DFT results

Formula & Symmetry & System & Method & Hole effective mass (harmonic mean over directions) [m0] & E$_{strain}$ [meV atom⁻¹] & Shearing stress [GPa] \\
\hline
In4AlP2Sb3 & C2 & +5.4% shear strain between [001] and [010] & DFT (r2SCAN) & 0.142 & 10.14 & 2.020 \\